When Cd2HgS3 (I-4m2) (-2% biaxial strain in the (001) plane) is calculated with Stillinger-Weber (force field) (remark: without LO-TO splitting), the top optical phonon is 383 cm⁻¹.